α-aluminum(III) oxide, complex of a H interstitial defect and the O self-interstitial, charge 0, spin 1/2, about C1 symmetry, nucleus: Al with 6 O at 1.84 to 2.06 Å, 1.89 Å from the atom with the most spin by r2SCAN on HSE06 geometries (remark: this charge is never the stable one; the sign means little, as η is near 1) => quadrupole coupling eQVzz/h of ²⁷Al -5.30 MHz
wurtzite aluminium nitride, complex of a H interstitial defect and a H interstitial defect, charge -1, spin 1/2, about C3v symmetry, nucleus: Al with 4 N at 1.84 to 1.91 Å, 3.97 Å from the atom with the most spin, mean of 3 alike by DFT-HSE06 (remark: this charge is never the stable one) => quadrupole coupling eQVzz/h of ²⁷Al 2.81 MHz, field-gradient asymmetry η 0.85, net spin on the atom (in its Voronoi cell) 0.015 electrons, net s spin on the atom (in its PAW sphere) 0.005 electrons, net p spin on the atom (in its PAW sphere) 0.009 electrons, net d spin on the atom (in its PAW sphere) 0.002 electrons